Calculated properties

PBE gives Co10B4CTe (I422) a magnetic moment of 0.23 μ_B/atom. PBEsol gives AlNO4 (P2_1) (remark: without LO-TO splitting) an ω_max(Γ) of 1065 cm^-1. MACE-MPA-0 (machine-learned potential) predicts that Ga3AlP2Sb2 (Amm2) has a min. optical phonon freq. at Γ (imag. as negative) of 52.44 cm^-1. PET-OMat-S (machine-learned potential) predicts that ZnGa2Se4 (C2) has an average volume per atom of 25.1 Å^3/atom.